DFT results

Compound; Space group; Method; Result
TlCoPuS3 (thallium cobalt plutonium sulfide); P2_1/m, no. 11; r²SCAN; "Co-site μ_spin magnitude (incl. SOC) 1.90 μ_B; Pu-site μ_spin magnitude (incl. SOC) 4.23 μ_B"
auerbakhite (Tl2MnAs2S5); -; r²SCAN; Mn-site μ_spin magnitude (incl. SOC) 4.33 μ_B
Ba2Ti3Ir4O18 (barium titanium iridium oxide); P2_1/c, no. 14; r²SCAN; Ir-site μ_spin magnitude (incl. SOC) 0.38 μ_B
Sr2OsO5; Pnma; r²SCAN; Os-site μ_spin magnitude (incl. SOC) 0.65 μ_B
RePOCl8; Pnma; r2SCAN+rVV10; "Re-site μ_spin magnitude (incl. SOC) 1.00 μ_B; total spin magnetic moment with spin-orbit coupling 1.93 μB per formula unit"
MnAmSbO6; P-31c, no. 163; r2SCAN+U; "Mn-site μ_spin magnitude (incl. SOC) 2.77 μ_B; Am-site μ_spin magnitude (incl. SOC) 5.21 μ_B; total spin magnetic moment with spin-orbit coupling 8.84 μB per formula unit"
Li4NiOsO6 (lithium nickel osmium oxide); C2, no. 5; r2SCAN+U; "Ni-site μ_spin magnitude (incl. SOC) 1.63 μ_B; Os-site μ_spin magnitude (incl. SOC) 0.88 μ_B"
Tl2Mn3F8; C2/m; r2SCAN+U; "Mn-site μ_spin magnitude (incl. SOC) 4.25 μ_B; total spin magnetic moment with spin-orbit coupling 14.99 μB per formula unit"
Cs2BaU2O7; I4/mmm; r2SCAN+U; U-site μ_spin magnitude (incl. SOC) 0.80 μ_B
LiPtTeO6; P-31c, no. 163; r²SCAN; "Pt-site μ_spin magnitude (incl. SOC) 0.19 μ_B; total spin magnetic moment with spin-orbit coupling 0.76 μB per formula unit"
Cs3LiU2Te6 (cesium lithium uranium telluride); C2/m, no. 12; r2SCAN+rVV10; "U-site μ_spin magnitude (incl. SOC) 2.07 μ_B; total spin magnetic moment with spin-orbit coupling 3.82 μB per formula unit"
Fr2KU2Si4O14; Cmmm; r2SCAN+U; U-site μ_spin magnitude (incl. SOC) 1.16 μ_B
Mn2PtAu6; C2/m; r²SCAN; Mn-site μ_spin magnitude (incl. SOC) 4.24 μ_B
LaHfSb (lanthanum hafnium antimonide); I4/mmm, no. 139; r2SCAN+rVV10; La-site μ_spin magnitude (incl. SOC) 0.20 μ_B
LiOsCl6 (lithium osmium chloride); C2/m, no. 12; r2SCAN+rVV10; Os-site μ_spin magnitude (incl. SOC) 1.51 μ_B
MnPtI6 (manganese platinum iodide); P-31m, no. 162; r2SCAN+U+rVV10; Mn-site μ_spin magnitude (incl. SOC) 4.57 μ_B
UHfN2 (uranium hafnium nitride); R-3m, no. 166; r²SCAN; "U-site μ_spin magnitude (incl. SOC) 1.52 μ_B; total spin magnetic moment with spin-orbit coupling 2.01 μB per formula unit"
LiPuOSe; P4/nmm, no. 129; r²SCAN; "Pu-site μ_spin magnitude (incl. SOC) 4.19 μ_B; total spin magnetic moment with spin-orbit coupling 4.83 μB per formula unit"
K2TlVCl6 (potassium thallium vanadium chloride); P-1, no. 2; r2SCAN+U+rVV10; V-site μ_spin magnitude (incl. SOC) 1.75 μ_B
TlInUCl6 (thallium indium uranium chloride); P-31c, no. 163; r2SCAN+U; "U-site μ_spin magnitude (incl. SOC) 1.78 μ_B; total spin magnetic moment with spin-orbit coupling 1.90 μB per formula unit"
Ba2UTe4 (barium uranium telluride); Pbam, no. 55; r2SCAN+rVV10; U-site μ_spin magnitude (incl. SOC) 2.05 μ_B
V-W-Cr compound V6W5Cr; Immm, no. 71; r²SCAN; Cr-site μ_spin magnitude (incl. SOC) 1.86 μ_B
Ra4Fe2S4I5; I4/m, no. 87; r2SCAN+rVV10; Fe-site μ_spin magnitude (incl. SOC) 3.23 μ_B
Cu3FeCmTi3O12; R-3, no. 148; r2SCAN+U; "Cu-site μ_spin magnitude (incl. SOC) 0.64 μ_B; Fe-site μ_spin magnitude (incl. SOC) 3.99 μ_B; Cm-site μ_spin magnitude (incl. SO coupling) 6.42 μ_B; total spin magnetic moment with spin-orbit coupling 8.83 μB per formula unit"
Tl2NiCl2F2; C2/m; r2SCAN+U+rVV10; Ni-site μ_spin magnitude (incl. SOC) 1.67 μ_B
AgOs2F12; P-1; r2SCAN+rVV10; "Ag-site μ_spin magnitude (incl. SOC) 0.24 μ_B; Os-site μ_spin magnitude (incl. SOC) 1.15 μ_B; total spin magnetic moment with spin-orbit coupling 4.83 μB per formula unit"
Cs2TlMnCl6 (cesium thallium manganese chloride); Fm-3m, no. 225; r2SCAN+U+rVV10; Mn-site μ_spin magnitude (incl. SOC) 4.27 μ_B
Sr2MnRh3Sb4 (strontium manganese rhodium antimonide); P-4m2, no. 115; r²SCAN; Mn-site μ_spin magnitude (incl. SOC) 4.03 μ_B
KEuW2O8; C2/c; r²SCAN; Eu-site μ_spin magnitude (incl. SOC) 5.89 μ_B
PdAuF5 (palladium gold fluoride); P-1, no. 2; r²SCAN; Pd-site μ_spin magnitude (incl. SOC) 1.25 μ_B
Cs2Pa3O8; C2/m; r²SCAN; "Pa-site μ_spin magnitude (incl. SOC) 0.21 μ_B; total spin magnetic moment with spin-orbit coupling 0.85 μB per formula unit"
TiFeRuIr; F-43m; r²SCAN; "Fe-site μ_spin magnitude (incl. SOC) 3.47 μ_B; Ru-site μ_spin magnitude (incl. SOC) 0.77 μ_B; Ir-site μ_spin magnitude (incl. SOC) 0.49 μ_B; total spin magnetic moment with spin-orbit coupling 4.74 μB per formula unit"